- Heusler AlCo₂Nb (Fm3̄m): optPBE-vdW total magnetic moment per atom 0.50 Bohr magnetons per atom; vs observed: saturation moment per atom = 0.338 μB (at 4.2 or 5 K)
- ZrSHBr, neutral vacant bromine site in a sheet, relative to the pure elements, supercell of 48 atoms: r²SCAN+rVV10 formation energy E_f 3.36 eV
- Cs3RbBr4 (I4/mmm), neutral O interstitial, 32-atom cell: r2SCAN maximum host-atom displacement 0.552 angstrom
- orthorhombic Cd₂OSe(100) surface (Pnma), d_slab = 6.0 Å: r²SCAN+D4 VBM depth below vacuum 5.14 eV
- Zr5Ge3O (P63/mcm), neutral Zr vacancy (17-fold site), 36-atom cell, from the pure elements: rMS-RPBEl (remark: doubtful: it includes the strain energy of another functional's geometry) formation energy E_f 2.72 eV
- monoclinic SnKFBr₂ (P2₁/m), free-standing 2D crystal, N = 2 layers: PET-MAD-S 1.6+D3(BJ) (machine-learned potential) cleaving energy 0.27 J/m^2
- CuGeO3, sheet: PBEsol conduction band minimum below the vacuum level 6.04 eV
- cubic double perovskite MoYBa₂O₆: PBEsol+DMFT maximum long-time d-shell magnetic moment in the paramagnetic phase 0.691 μB, largest equal-time local magnetic moment of any d shell 1.635 μB, quasiparticle mass enhancement 1.777
- hexagonal RuZr₆Te₂ (P6̄2m): r2SCAN bulk elastic modulus 121 GPa
- Y2TaNbO8 (P1), F substituting for O (site 3 of 8), 1 in 24: HSE06 calculated widest band gap in the vicinity of the Fermi level 4.709 eV, calculated gap between the highest occupied and lowest unoccupied levels 0.000 eV
- orthorhombic Nb₆SeS₃ (Amm2): r²SCAN+D3(BJ) calculated bandgap energy 0.00 eV
- orthorhombic CaZrO3 (Pnma), S substituting for O (4-fold site), 1 in 24: PBEsol calculated widest band gap in the vicinity of the Fermi level 3.347 eV, calculated gap between the highest occupied and lowest unoccupied levels 3.347 eV